First-principles data

We ran PBE0 on S on O's site next to interstitial Cu in monoclinic HfO2 (P21/c) (remark: the host may rearrange around S_O–Cu_i(+8); S_O–Cu_i(+8) may not be converged; the host may rearrange around S_O(+6); S_O(+6) may not be converged; a level of S_O–Cu_i may be missing) and found that its pairing energy for (S(O)–Cu(i))⁺⁸ formed from S(O)⁺⁶ + Cu(i)⁺² (energy cost of separating the pair) is -2.25 eV. When a (010)-oriented monoclinic CsAg3Se2 surface (C2/m, no. 12) (CsAg3Se2 termination above CsAg3Se2) is calculated with r2SCAN+rVV10, the out-of-plane displacement of outer selenium atoms (positive away from the slab centre) is 0.21 Å and the out-of-plane displacement of outer cesium atoms (positive away from the slab centre) is 0.14 Å. We ran r2SCAN on the (110) surface of Mn2VAl (Fm-3m) (ending in Mn2VAl over Mn2VAl) and found that its m_loc of the uppermost Mn sites is 3.71 Bohr magnetons and its m_loc of the uppermost V sites is 2.19 Bohr magnetons. We ran HSE06 on a (11-20)-oriented hexagonal LiClO4·3H2O surface (P6_3mc, no. 186) (a half-occupied layer of H termination above a half-occupied layer of H and O, from the bulk band edges) and found that its E_vac − E_VBM is 8.49 eV.